[r2SCANh] BaTaNbO6 in #147: calculated least direct gap = 5.37 eV, calculated band gap with spin-orbit coupling = 5.14 eV, density = 6.00 g/cm³, energy above competing phases = 13 meV/atom
[HSE06] TiRhBi in #216: calculated least direct gap = 2.06 eV
[HSE06] Cs2CdSnSe4 in #15: calculated least direct gap = 1.97 eV
[HSE06] ordered Na0.5Li0.5VMoO6 in #1: calculated least direct gap = 3.44 eV
[HSE06] MgBeSiS4 in #82: calculated least direct gap = 4.34 eV
[r2SCAN] Ni2SiO6 in P-31m: calculated least direct gap = 0.49 eV
[HSE06] Cs2Te3 in Cmc21: calculated least direct gap = 1.26 eV, calculated band gap with spin-orbit coupling = 1.10 eV
[HSE06] K2ThCl6 in #60: calculated least direct gap = 5.33 eV
[HSE06] chalcopyrite CuBSe2 in I-42d: calculated least direct gap = 2.38 eV, calculated band gap with spin-orbit coupling = 2.34 eV, density = 5.68 g/cm³, energy above competing phases = -8 meV/atom
[HSE06] Hg3MoO4 in #15: calculated least direct gap = 2.00 eV, calculated band gap with spin-orbit coupling = 1.14 eV
[HSE06] CsYMgS3 in #63: calculated least direct gap = 3.95 eV
[HSE06] Ca3Al2Si3S12 in Ia-3d: calculated least direct gap = 2.58 eV